Li2CuSbS4 [Pc] was studied in HSE06, where its calculated band gap equals 2.07 eV.
Within HSE06, the Cu2SiSe3 (010) surface [Cc, No. 9] (5.8 Å thin film) is found to have a calculated band gap of 0.46 eV.